KLaSnNbO6 (space group F-43m) (at 2.5 GPa) was studied in optB88-vdW, where its mean density of states in a window of roughly ±0.2 eV centred on EF equals 0.589 states/eV per atom.
AuAg3In (space group R3m) (-1.5% biaxial strain in the (0001) plane) was studied in r2SCAN meta-GGA (remark: doubtful), where its mean density of states in a window of roughly ±0.2 eV centred on EF equals 0.318 states/eV per atom and its elastic strain energy equals 3.044 meV atom⁻¹.
Within WC, orthorhombic NbTiSi2 (space group #65) (+2.4% biaxial strain in the (001) plane) is found to have a mean density of states in a window of roughly ±0.2 eV centred on EF of 0.516 states/eV per atom.
Within r2SCAN meta-GGA, cubic Al3TiCo4 (space group #229) (on the lattice of Co4Al3Fe) is found to have a mean density of states in a window of roughly ±0.2 eV centred on EF of 0.328 states/eV per atom, a spin polarization P close to the Fermi level of 97.98 % and a largest atomic spin magnetic moment of 0.484 Bohr magnetons.
FeB-type PtY (space group #62) (-2.4% uniaxial strain along [001]) was studied in DFT (PBE), where its mean density of states in a window of roughly ±0.2 eV centred on EF equals 0.575 states/eV per atom.
orthorhombic Al4CuNiPt2 (space group #38) was studied in r2SCAN meta-GGA, where its mean density of states in a window of roughly ±0.2 eV centred on EF equals 0.275 states/eV per atom.
FePtNi2 (space group Pmmm) was studied in WC, where its mean density of states in a window of roughly ±0.2 eV centred on EF equals 1.063 states/eV per atom, its average band velocity magnitude at EF equals 2.700 10⁵ m/s, its spin polarization P close to the Fermi level equals -53.34 % and its largest atomic spin magnetic moment equals 2.789 Bohr magnetons.
Within DFT (PBEsol), trigonal VMnPSb (space group #156) (at 2 GPa) is found to have a mean density of states in a window of roughly ±0.2 eV centred on EF of 0.571 states/eV per atom, a spin polarization P close to the Fermi level of -30.92 % and a largest atomic spin magnetic moment of 1.992 Bohr magnetons.
cubic AuNb3 (space group #223) was studied in DFT (PBEsol), where its mean density of states in a window of roughly ±0.2 eV centred on EF equals 1.431 states/eV per atom.
Experimentally, AlCo (Pm-3m) has a Young's modulus of 300 GPa. B2 AlCo (space group #221) was studied in DFT (PBEsol), where its mean density of states in a window of roughly ±0.2 eV centred on EF equals 0.400 states/eV per atom, its average band velocity magnitude at EF equals 2.929 10⁵ m/s, its Hill shear modulus equals 119.8 GPa, its E_Hill equals 298.5 GPa, its elastic stiffness constant C11 equals 304.5 GPa and its elastic stiffness constant C12 equals 141.1 GPa.
Within vdW-DF-cx, orthorhombic CdPbO2 (space group #51) (remark: doubtful: it relaxed to a cell whose proportions differ from the given one's by over 8%) is found to have a mean density of states in a window of roughly ±0.2 eV centred on EF of 0.093 states/eV per atom, a Hill shear modulus of 26.61 GPa, an E_Hill of 73.62 GPa, a Voigt-Reuss-Hill Poisson ratio ν_VRH of 0.383, a longitudinal sound speed in the polycrystalline material of 3.869 km s⁻¹ and an aggregate shear-wave velocity VS of 1.683 km s⁻¹.
cubic Ag (space group #225) was studied in r2SCAN meta-GGA (remark: doubtful), where its mean density of states in a window of roughly ±0.2 eV centred on EF equals 0.250 states/eV per atom.
Within r²SCAN+rVV10, fluorite-type CoSi2 (space group #225) is found to have a mean density of states in a window of roughly ±0.2 eV centred on EF of 0.319 states/eV per atom and an average band velocity magnitude at EF of 7.931 10⁵ m/s.
TaHfTe4 (space group P2/m) was studied in PW91, where its mean density of states in a window of roughly ±0.2 eV centred on EF equals 0.513 states/eV per atom.
Within PBE+D3(BJ), GaInSb2 (space group P3m1) (remark: doubtful) is found to have a mean density of states in a window of roughly ±0.2 eV centred on EF of 0.024 states/eV per atom.
orthorhombic CoCrBr4 (space group #65) (at 6 GPa) was studied in DFT (PBEsol) (remark: doubtful), where its mean density of states in a window of roughly ±0.2 eV centred on EF equals 0.646 states/eV per atom.
rhombohedral Ni4PdPt (space group #166) was studied in RPBE, where its mean density of states in a window of roughly ±0.2 eV centred on EF equals 1.707 states/eV per atom, its spin polarization P close to the Fermi level equals -37.55 % and its largest atomic spin magnetic moment equals 0.536 Bohr magnetons.
beta-SrSi2 (+3% biaxial strain in the (110) plane) was studied in DFT (PBEsol), where its mean density of states in a window of roughly ±0.2 eV centred on EF equals 0.331 states/eV per atom.
CuSe (space group F-43m) was studied in WC, where its mean density of states in a window of roughly ±0.2 eV centred on EF equals 0.783 states/eV per atom and its average band velocity magnitude at EF equals 5.435 10⁵ m/s.
Within DFT (PBE), Co2PdSi6 (space group Immm) is found to have a mean density of states in a window of roughly ±0.2 eV centred on EF of 0.273 states/eV per atom.
orthorhombic SnHfS4 (space group #65) (+0.75% uniaxial strain along [100]) was studied in DFT (PBEsol), where its mean density of states in a window of roughly ±0.2 eV centred on EF equals 0.075 states/eV per atom, its elastic strain energy equals 0.601 meV atom⁻¹ and its uniaxial tensile stress (negative in compression) equals 1.261 GPa.
monoclinic NbTaC2 (space group #12) was studied in DFT (PBE), where its mean density of states in a window of roughly ±0.2 eV centred on EF equals 0.357 states/eV per atom.
Within DFT (PBEsol), trigonal Pb3Sn2Si3 (space group #156) (at 2 GPa) is found to have a mean density of states in a window of roughly ±0.2 eV centred on EF of 0.310 states/eV per atom.
trigonal Mo2Ti4CN (space group #164) was studied in DFT (PBEsol), where its mean density of states in a window of roughly ±0.2 eV centred on EF equals 0.910 states/eV per atom.